First-principles data

formula & space group & system & theory & result \\
\hline
Nb3 Ti1 & P4/mmm & - & hybrid DFT (HSE06) & density of states within about 0.4 eV of the Fermi level 1.272 states/eV per atom \\
Mo1 Zn4 Zr1 & F$\bar{4}$3m & niobium incorporated on the molybdenum sublattice (Nb$_{Mo}$), sublattice concentration 1/4 & hybrid DFT (HSE06) & density of states within about 0.4 eV of the Fermi level 0.479 states/eV per atom \\
La4 Pt1 S2 Se1 & P2/m & phosphorus incorporated on the selenium sublattice (P$_{Se}$), sublattice concentration 1/4 & hybrid DFT (HSE06) & density of states within about 0.4 eV of the Fermi level 0.505 states/eV per atom \\
C15 TaV2 & Fd-3m & Sc substituting for Ta, 1 in 8 & r²SCAN+rVV10 & density of states within about 0.4 eV of the Fermi level 1.472 states/eV per atom \\
H-phase Ti$_{2}$AlC & - & tungsten incorporated on the aluminum sublattice (W$_{Al}$), sublattice concentration 1/8 & HSEsol & density of states within about 0.4 eV of the Fermi level 0.412 states/eV per atom \\
tungsten diarsenide (WAs$_{2}$) & C2/m & - & optB88-vdW & density of states within about 0.4 eV of the Fermi level 0.445 states/eV per atom \\
Ba3 Nb2 O9 Sc1 & P$\bar{3}$m1 & lanthanum incorporated on the barium sublattice (La$_{Ba}$) (site 2 of 2), sublattice concentration 1/6 & SCAN+rVV10 & density of states within about 0.4 eV of the Fermi level 0.252 states/eV per atom \\
Cu7GaAl4 & P-1 & - & TM & density of states within about 0.4 eV of the Fermi level 0.228 states/eV per atom \\
NiAs-type titanium monosulphide & - & nitrogen incorporated on the sulfur sublattice (N$_{S}$), sublattice concentration 1/18 & DFT (PBEsol) & density of states within about 0.4 eV of the Fermi level 0.567 states/eV per atom \\
Al1 Ba2 Zn1 & R3m & gallium incorporated on the aluminum sublattice (Ga$_{Al}$), sublattice concentration 1/7 & hybrid DFT (HSE06) & density of states within about 0.4 eV of the Fermi level 0.859 states/eV per atom \\
Al4 C5 Zr2 & R$\bar{3}$m & platinum incorporated on the aluminum sublattice (Pt$_{Al}$) (site 2 of 2), dopant: Pt, 6.25% & SOGGA & density of states within about 0.4 eV of the Fermi level 0.200 states/eV per atom \\
Nb1 O4 V1 & P$\bar{6}$m2 & - & EV93 & density of states within about 0.4 eV of the Fermi level 0.502 states/eV per atom; spin polarisation near the Fermi level -10.61 %; largest spin moment on one atom 0.860 μB \\
Ge4 Si1 Sn7 & P3m1 & neutral vacant tin site (Va$_{Sn}$) (site 7 of 7), 36 atoms/cell & r²SCAN+SOC & density of states within about 0.4 eV of the Fermi level 0.246 states/eV per atom \\
Al4 Co1 Ir1 Ni2 & R$\bar{3}$m & palladium incorporated on the iridium sublattice (Pd$_{Ir}$), sublattice concentration 1/4 & DFT (LDA) & density of states within about 0.4 eV of the Fermi level 0.551 states/eV per atom; net spin moment of the cell 0.007 μB; largest spin moment on one atom 0.001 μB \\
PdRhNi2AsP & P4mm & - & DFT (LDA) & density of states within about 0.4 eV of the Fermi level 0.459 states/eV per atom \\
In1 O2 Ti1 & C2/m & - & DFT (PBEsol) & density of states within about 0.4 eV of the Fermi level 0.768 states/eV per atom; shear modulus (Hill average) 45.48 GPa; Young's modulus (Hill average) 122.2 GPa; Poisson's ratio (Hill average) 0.343; longitudinal speed of sound in a polycrystal 5.798 km/s; transverse speed of sound in a polycrystal 2.835 km/s \\